Computed values

| Formula | Space group | Case | Theory | WF [eV] |
|---|---|---|---|---|
| Ta3TiB4 | Pmm2 | (100)-oriented surface, terminated by TiTaB2 over Ta2B2 | r2SCAN | 3.62 |
| marcasite RuP2 | - | (101)-oriented surface, terminated by P over Ru | r2SCAN | 4.97 |
| Ga4Co | R-3m | (0001)-oriented surface, terminated by Ga over Ga and Co | r2SCAN | 4.79 |
| ZrTe5 | Cmcm | (010)-oriented surface, terminated by 2 Te over Te | r2SCAN+rVV10 | 4.44 |